First-principles data

[r2SCAN meta-GGA] monoclinic Y3Ni6N (Cm): ΔHf = -0.6 eV per atom
[HSE06 hybrid DFT] tetragonal MgV4O5 (I4/m): computed band gap = 2.8 eV